- trigonal Sn₂TiSSe₅ in P3m1: rev-vdW-DF2 (remark: doubtful: the gap is so narrow that the bands may be crossed or inverted) calculated energy band gap 0.14 eV
- SrCu2NiF8 in P2/m: r2SCAN (remark: not the ground state) total magnetic moment per atom 0.33 μB per atom
- orthorhombic CdZnH₄F₈ in F222: HSE06 (remark: doubtful: two programs disagree under PBEsol) hole effective mass m_h* harmonically averaged over directions 2.169 m_e
- ScS2 in C2/m: HSE06 Sc-site bond length averaged over the 7 nearest neighbours 2.653 Å